Simulation summary

Task: estimate the HSE06 result for interstitial H near the interface of amorphous Al2O3 on β-Ga2O3(-201) (5.3 Å into the amorphous Al2O3 from interface 1, bonded to 1 O at charge +1, bonded to 2 Al at charge -1) (remark: one site in one model; a metastable level; this method missed its lab check).
Answer: thermodynamic transition level ε(0/-1) relative to the β-Ga2O3 VBM 2.45 eV, transition level below conduction band of β-Ga2O3 (0/-1) 1.74 eV, (0/-1) charge transition level above the VBM of amorphous Al2O3 1.78 eV and energy from the 0/-1 transition level up to the amorphous Al2O3 CBM 3.66 eV